compound & symmetry & system & functional & result \\
\hline
NaAlGe & P4/nmm & Sn substituting for Ge, 1 in 8 & DFT-PBE & substitutional energy 0.29 eV \\
(010) TaNbO5 surface & P21/m, #11 & 7.7-Å-thick slab & HSE06@PBE & ionisation energy 7.74 eV \\
(010) HfTiNbN3 surface & Imm2, #44 & 4.4-Å-thick slab & DFT-PBEsol & surface energy σ 1.58 J/m2 \\
CoPt2Cu & Pmmm, #47 & neutral point defect Vac_Cu, 32 atoms per supercell & DFT-PBEsol & density of states within about 0.4 eV of the Fermi energy 0.977 states/eV per atom; spin polarization near the Fermi level -46.77 %; net spin magnetic moment per cell 21.77 Bohr magnetons; largest single-site spin moment (m_max) 2.064 Bohr magnetons \\